Calculated properties

According to SevenNet-l3i5 (machine-learned potential), HfTi2CrC4 (C2/m) (remark: without LO-TO splitting) has a highest zone-center phonon frequency of 738 cm⁻¹. At the PET-OMat-S (machine-learned potential) level, Ca<sub>4</sub>AlSn<sub>3</sub> (I4/mcm) (remark: without LO-TO splitting) shows a highest zone-center phonon frequency of 245 cm⁻¹. According to SevenNet-0 (machine-learned potential), Pb<sub>3</sub>CdSSe<sub>3</sub> (Cm) (remark: without LO-TO splitting) has a highest zone-center phonon frequency of 184 cm⁻¹. At the MACE-MPA-0 (machine-learned potential) level, MgNi2Ga (P4/mmm) (remark: without LO-TO splitting) shows a highest zone-center phonon frequency of 279 cm⁻¹. At the PET-MAD-S 1.6 (machine-learned potential) level, ordered Ba<sub>0.5</sub>Sr<sub>0.25</sub>Ca<sub>0.25</sub> (F-43m) (remark: without LO-TO splitting) shows a highest zone-center phonon frequency of 111 cm⁻¹. According to SevenNet-l3i5 (machine-learned potential), FeCo<sub>6</sub>Ni<sub>2</sub> (Immm) (remark: without LO-TO splitting) has a highest zone-center phonon frequency of 286 cm⁻¹. According to PET-OMat-S (machine-learned potential), Ta2MoFe (Fm-3m) (remark: without LO-TO splitting) has a highest zone-center phonon frequency of 248 cm⁻¹. At the MACE-MPA-0 (machine-learned potential) level, Sr<sub>2</sub>ZnGa<sub>2</sub> (C2/m) (remark: without LO-TO splitting) shows a highest zone-center phonon frequency of 161 cm⁻¹. According to SevenNet-0 (machine-learned potential), Hf3Zr6N (Cmc21) (remark: without LO-TO splitting) has a highest zone-center phonon frequency of 498 cm⁻¹. According to PBEsol, Ni<sub>5</sub>Al (Pmmn) (remark: without LO-TO splitting) has a highest zone-center phonon frequency of 350 cm⁻¹. According to PET-OMAD-S (machine-learned potential), Ir8Cu (I4/mmm) (remark: without LO-TO splitting) has a highest zone-center phonon frequency of 200 cm⁻¹. According to PBEsol, Ti<sub>3</sub>Ir<sub>2</sub>NiGa<sub>3</sub> (P-62m) (remark: without LO-TO splitting) has a highest zone-center phonon frequency of 315 cm⁻¹. According to PBEsol, NbRu<sub>5</sub> (Cmmm) (remark: without LO-TO splitting) has a highest zone-center phonon frequency of 239 cm⁻¹. At the PET-OMAD-S (machine-learned potential) level, La<sub>2</sub>Pd<sub>6</sub>Sn (P-3m1) (remark: without LO-TO splitting) shows a highest zone-center phonon frequency of 225 cm⁻¹. At the SevenNet-l3i5 (machine-learned potential) level, MgTi<sub>4</sub>N<sub>5</sub> (Immm) (remark: without LO-TO splitting) shows a highest zone-center phonon frequency of 581 cm⁻¹. According to PBEsol, K<sub>2</sub>CuO<sub>2</sub> (I4/mmm) (remark: without LO-TO splitting) has a highest zone-center phonon frequency of 761 cm⁻¹. At the PBEsol level, La<sub>2</sub>Ir<sub>2</sub>Cu (Immm) (remark: without LO-TO splitting) shows a highest zone-center phonon frequency of 219 cm⁻¹. At the PBEsol level, FeZn<sub>2</sub> (I4<sub>1</sub>/amd) (remark: without LO-TO splitting) shows a highest zone-center phonon frequency of 256 cm⁻¹. At the PBEsol level, Ga<sub>3</sub>AlSeTe<sub>5</sub> (Cm) (remark: without LO-TO splitting) shows a highest zone-center phonon frequency of 347 cm⁻¹. According to PET-OMAD-S (machine-learned potential), LaPdSi (I4<sub>1</sub>md) (remark: without LO-TO splitting) has a highest zone-center phonon frequency of 306 cm⁻¹. At the MACE-MPA-0 (machine-learned potential) level, WRu<sub>3</sub> (I4/mmm) (remark: without LO-TO splitting) shows a highest zone-center phonon frequency of 192 cm⁻¹. At the PBEsol level, Sr5N2S2 (C2/m) (remark: without LO-TO splitting) shows a highest zone-center phonon frequency of 376 cm⁻¹. At the SevenNet-l3i5 (machine-learned potential) level, InTeS2 (R-3m) (remark: without LO-TO splitting) shows a highest zone-center phonon frequency of 374 cm⁻¹. According to PET-MAD-S 1.6 (machine-learned potential), AgInTiS<sub>3</sub> (Cmcm) (remark: without LO-TO splitting) has a highest zone-center phonon frequency of 371 cm⁻¹. At the PBEsol level, TaV2Co5 (I4/mmm) (remark: without LO-TO splitting) shows a highest zone-center phonon frequency of 337 cm⁻¹. According to PET-OMat-S (machine-learned potential), Pt<sub>2</sub>PdNi<sub>4</sub> (R3m) (remark: without LO-TO splitting) has a highest zone-center phonon frequency of 274 cm⁻¹. At the PET-OMat-S (machine-learned potential) level, ordered Hf<sub>0.2</sub>Zr<sub>0.8</sub>C (I4/mmm) (remark: without LO-TO splitting) shows a highest zone-center phonon frequency of 587 cm⁻¹. According to r²SCAN, Mn<sub>3</sub>Rh<sub>2</sub>Pt (P-3m1) (remark: without LO-TO splitting) has a highest zone-center phonon frequency of 244 cm⁻¹. According to PET-OMat-S (machine-learned potential), Ni4Cu5 (I4/mmm) (remark: without LO-TO splitting) has a highest zone-center phonon frequency of 256 cm⁻¹. According to SevenNet-0 (machine-learned potential), AgIn12Bi6 (R-3) (remark: doubtful: it relaxed to a cell whose proportions differ from the given one's by over 8%; without LO-TO splitting) has a highest zone-center phonon frequency of 92 cm⁻¹. According to PBEsol, Ti5MnIr6 (P2/m) (remark: not the ground state; without LO-TO splitting) has a highest zone-center phonon frequency of 373 cm⁻¹. According to PET-MAD-S 1.6 (machine-learned potential), Sr<sub>4</sub>S<sub>3</sub> (R-3m) (remark: without LO-TO splitting) has a highest zone-center phonon frequency of 255 cm⁻¹.